Compound & Symmetry & Functional & Result \\
\hline
CuInO$_3$ & Pnma, no. 62 & r2SCAN+U & shear modulus 83 GPa; modulus of elasticity 218 GPa \\
ordered Zr$_{0.5}$Ti$_{0.5}$Mn$_2$ & P6$_3$mc, no. 186 & DFT (r2SCAN) & formation enthalpy -0.1 eV/atom \\
VRu$_3$Si$_2$ & Cmcm, no. 63 & DFT (r2SCAN) & shear modulus 140 GPa; modulus of elasticity 359 GPa \\
Co$_2$CuGe$_3$ & P2$_1$/c, no. 14 & DFT (r2SCAN) & total magnetic moment per atom 0.1 μB/atom \\
Cu$_2$BeO$_4$ & Fd$\bar{3}$m, no. 227 & DFT (r2SCAN) & theoretical density 5.46 g cm⁻³; decomposition energy (negative if stable) 108 meV per atom; cohesive energy per atom 4.47 eV/atom \\
AlLa$_4$LiO$_{10}$Ti & Cmc2$_1$ & hybrid DFT (HSE06) & calculated minimum vertical gap between the valence and conduction bands 4.93 eV; calculated E$_g$ (with SOC) 4.87 eV \\
KLaTc$_2$O$_6$ & Cmmm, no. 65 & hybrid DFT (HSE06) & atomic volume 12 Å3/atom \\
Sr3Fe3N5 & P-1 & DFT (r2SCAN) & max. atomic moment 3.04 μB; saturation magnetization 0.00 T; magnetic energy difference ΔE = E$_{other}$ − E$_{FM}$ (lowest-energy other order) -544 meV per magnetic atom \\